Computed values

compound, case, method, remark, result
"In-Ga-Zn oxide (amorphous, 2:1:2 metal atomic ratio)", "In atom (bonded to 6 O; to 5 O without the defect; 2.71 Å from the defect) at interstitial H (charge -1; as a hydroxyl; nearest metals Zn at 2.6 Å, In at 2.7 Å, In at 2.7 Å, In at 2.8 Å and Zn at 3.0 Å)", LAK on r2SCAN geometries, "such values missed their lab check, which had only other elements; a learned potential made the glass; metals trap two of the electrons, and in HSE06 such forms are almost never as stable as charge +1; includes a lasting rearrangement of the glass", ¹¹⁵In NMR quadrupolar coupling parameter C_Q -136 MHz
"In-Ga-Zn oxide (amorphous, 5:1:6 metal atomic ratio)", "In atom (bonded to 5 O; 3.77 Å from the defect) at interstitial H (charge -1; as a hydroxyl; nearest metals In at 2.5 Å, In at 2.6 Å, Zn at 2.6 Å, Zn at 2.7 Å and In at 2.9 Å)", r2SCAN, "such values missed their lab check, which had only other elements; a learned potential made the glass; it may ionize in a larger cell; metals trap two of the electrons, and in HSE06 such forms are almost never as stable as charge +1; includes a lasting rearrangement of the glass", ¹¹⁵In NMR quadrupolar coupling parameter C_Q 264 MHz; quadrupole asymmetry parameter η 0.66
amorphous In-Ga-Zn oxide (In:Ga:Zn = 10:1:1), "In atom (bonded to 6 O; to 5 O without the defect; 3.14 Å from the defect) at interstitial H (charge -1; as a hydroxyl; nearest metals In at 2.4 Å, In at 2.5 Å, In at 2.5 Å, In at 2.6 Å and In at 3.1 Å)", HSE06 on r2SCAN geometries, "such values missed their lab check, which had only other elements; a learned potential made the glass; it may ionize in a larger cell; metals trap two of the electrons, and in HSE06 such forms are almost never as stable as charge +1; includes a lasting rearrangement of the glass; the sign means little, as η is near 1", ¹¹⁵In NMR quadrupolar coupling parameter C_Q -234 MHz
"In-Ga-Zn oxide (amorphous, 3:1:2 metal atomic ratio)", "In atom (bonded to 6 O; 2.92 Å from the defect) at interstitial H (charge +1; as a hydroxyl; nearest metals In at 2.6 Å, In at 2.7 Å, In at 2.8 Å, Ga at 2.8 Å and In at 2.9 Å)", HSE06 on r2SCAN geometries, "such values missed their lab check, which had only other elements; a learned potential made the glass", ¹¹⁵In NMR quadrupolar coupling parameter C_Q 242 MHz
"In-Ga-Zn oxide (amorphous, 4:1:1 metal atomic ratio)", "In atom (bonded to 5 O; 3.48 Å from the defect) at an O vacancy holding one H (charge +1; as H on metal; the missing O was bonded to 4 In; nearest metals In at 2.0 Å, In at 2.3 Å, In at 2.6 Å, In at 2.6 Å and In at 3.5 Å)", HSE06 on r2SCAN geometries, "such values missed their lab check, which had only other elements; a learned potential made the glass", ¹¹⁵In NMR quadrupolar coupling parameter C_Q 351 MHz
amorphous InGaZnO4 with a low mass density of 5.53 g cm⁻³, "In atom (bonded to 5 O at 2.06 to 2.36 Å), no defects, quench #8", LAK on r2SCAN geometries, "such values missed their lab check, which had only other elements; a learned potential made the glass", ¹¹⁵In NMR quadrupolar coupling parameter C_Q 463 MHz
"In-Ga-Zn oxide (amorphous, 3:1:1 metal atomic ratio)", "In atom (bonded to 6 O at 2.08 to 2.31 Å), no defects, quench #4", r2SCAN with semicore states, "such values missed their lab check, which had only other elements; a learned potential made the glass", ¹¹⁵In NMR quadrupolar coupling parameter C_Q 222 MHz
amorphous In-Ga oxide (In:Ga = 3:1), "In atom (neighbours O at 2.07, 2.10, 2.11, 2.19 and 2.23 Å; nearest metal In at 3.22 Å; 2.44 Å from the defect) at interstitial H (charge +1; as a hydroxyl; nearest metals In at 2.4 Å, Ga at 2.6 Å, In at 2.7 Å, In at 2.9 Å and Ga at 3.2 Å)", LAK on r2SCAN geometries, "such values missed their lab check, which had only other elements; a learned potential made the glass", ¹¹⁵In NMR quadrupolar coupling parameter C_Q -101 MHz; quadrupole asymmetry parameter η 0.72
amorphous In2O3, "In atom (bonded to 5 O at 2.02 to 2.16 Å), defect-free, quenched sample 3", r2SCAN with semicore states, "such values missed their lab check, which had only other elements; a learned potential made the glass", ¹¹⁵In NMR quadrupolar coupling parameter C_Q 92 MHz
amorphous indium zinc oxide with an atomic In:Zn ratio of 1:1, "In atom (bonded to 5 O; to 6 O without the defect; 2.23 Å from the defect) at an O vacancy holding one H (charge +1; as H on metal; the missing O was bonded to 4 In; nearest metals In at 2.1 Å, In at 2.2 Å, In at 2.2 Å, In at 2.4 Å and Zn at 3.5 Å)", LAK on r2SCAN geometries, "such values missed their lab check, which had only other elements; a learned potential made the glass", ¹¹⁵In NMR quadrupolar coupling parameter C_Q -210 MHz
"In-Ga-Zn oxide (amorphous, 1:2:1 metal atomic ratio)", "In atom (bonded to 5 O at 2.01 to 2.23 Å), no defects, quench #4", r2SCAN with semicore states, "such values missed their lab check, which had only other elements; a learned potential made the glass", ¹¹⁵In NMR quadrupolar coupling parameter C_Q -286 MHz
amorphous In-Zn oxide (In:Zn = 5:1), "In atom (bonded to 6 O; to 5 O without the defect; 2.65 Å from the defect) at interstitial H (charge +1; as a hydroxyl; nearest metals In at 2.5 Å, In at 2.7 Å, In at 2.8 Å, In at 2.8 Å and In at 2.9 Å)", LAK on r2SCAN geometries, "such values missed their lab check, which had only other elements; a learned potential made the glass", ¹¹⁵In NMR quadrupolar coupling parameter C_Q -293 MHz
amorphous In-Zn oxide (In:Zn = 1:3), "In atom (bonded to 5 O at 2.12 to 2.29 Å), defect-free, quenched sample 2", LAK on r2SCAN geometries, "such values missed their lab check, which had only other elements; a learned potential made the glass", ¹¹⁵In NMR quadrupolar coupling parameter C_Q 269 MHz
amorphous In-Zn oxide (In:Zn = 1:2), "In atom (bonded to 4 O at 2.03 to 2.10 Å), defect-free, quenched sample 2", r2SCAN, "such values missed their lab check, which had only other elements; a learned potential made the glass", ¹¹⁵In NMR quadrupolar coupling parameter C_Q -199 MHz; quadrupole asymmetry parameter η 0.81
"In-Ga-Zn oxide (amorphous, 1:3:2 metal atomic ratio)", "In atom (bonded to 5 O at 2.08 to 2.21 Å), no defects, quench #7", HSE06 on r2SCAN geometries, "such values missed their lab check, which had only other elements; a learned potential made the glass", ¹¹⁵In NMR quadrupolar coupling parameter C_Q 270 MHz
"In-Ga-Zn oxide (amorphous, 2:3:1 metal atomic ratio)", "In atom (bonded to 6 O; 3.01 Å from the defect) at interstitial H (charge -1; as H on metal; nearest metals Zn at 1.6 Å, Ga at 1.9 Å, Zn at 2.3 Å, Ga at 2.8 Å and Ga at 3.0 Å)", HSE06 on r2SCAN geometries, "such values missed their lab check, which had only other elements; a learned potential made the glass; usually not the lowest form at this charge", ¹¹⁵In NMR quadrupolar coupling parameter C_Q 119 MHz